Computed values

h-scandium mononitride (P63/mmc, no. 194)
functional: PBEsol
formation energy: -1.94 eV per atom
measured: ScN (Fm-3m): formation enthalpy -313.8 kJ/mol (298.15 K)

intermetallic NbWMo6 (Pmmm, no. 47), superlattice with 2/2 periodicity
functional: PBE+SOC
remark: doubtful: it includes the strain energy of another functional's geometry
formation energy: -0.04 eV per atom

cesium cadmium lead bromide (Cs2CdPbBr6) (P4/mmm, no. 123), superlattice with 1/1 periodicity
functional: PBEsol+D3
formation energy: -1.75 eV per atom

zinc tin oxide (ZnSnO2) (P4/nmm, no. 129), superlattice with 2/2 periodicity
functional: PBE+D3(BJ)
formation energy: -1.21 eV per atom

Pb2HfZrO6 (P4mm), 2 + 2 superlattice
functional: WC
remark: doubtful: it includes the strain energy of another functional's geometry
formation energy: -2.72 eV per atom

MnNiSeTe (P3m1, no. 156)
functional: LDA
formation energy: -0.14 eV per atom

lead zirconium ruthenium oxide (Pb2ZrRuO6) (R3m, no. 160)
functional: PBE
formation energy: -1.74 eV per atom

bismuth scandate (P63/mmc, no. 194)
functional: MACE-MPA-0 (machine-learned potential)
formation energy: -2.47 eV per atom

intermetallic FeMoCo3Pt3 (P-4m2, no. 115), superlattice with 1/1 periodicity
functional: PBEsol
remark: doubtful: it includes the strain energy of another functional's geometry
formation energy: -0.10 eV per atom

iron nickel boride (FeNiB2) (Amm2, no. 38)
functional: PBEsol
formation energy: -0.40 eV per atom

Cu2TlInSe2S2 (C2, no. 5), superlattice with 1/1 periodicity
functional: PBE
formation energy: -0.36 eV per atom

intermetallic Y2Ag2MgSn (P3m1, no. 156), superlattice with 2/2 periodicity
functional: r2SCAN
formation energy: -0.41 eV per atom